{"formula": "Ca4Rh7Sn6", "sg": "Im-3m", "xc": "DFT-r2SCAN", "interband imaginary permittivity ε″ at 0.5 eV": 61, "interband imaginary permittivity ε″ at 0.75 eV": 67, "interband imaginary permittivity ε″ at 1 eV": 33, "interband imaginary permittivity ε″ at 1.25 eV": 26, "interband imaginary permittivity ε″ at 1.5 eV": 26, "interband imaginary permittivity ε″ at 2 eV": 20}
{"formula": "ordered Hf0.75Zr0.25S2", "sg": "R-3m", "xc": "r2SCAN+rVV10 shifted to the HSE06 gap", "no(589 nm)": 3.31, "index of refraction for c-polarized light (589 nm)": 2.72}